DFT results

In2Ti2O7 (C2/m), (010) surface by r2SCAN meta-GGA -> surface energy γ 1.2 J/m²